First-principles data

## ZrTi2CoSi4 [Pm]
revPBE results
calculated Eg: 0.00 eV

## ZrHfN2 [P4/mmm], in the unit cell of ZrTiN2
revTPSS results
electronic DOS in a window of about ±0.2 eV centered on the Fermi energy: 0.287 states/eV per atom
Fermi velocity averaged over the Fermi surface: 10.65 10⁵ m/s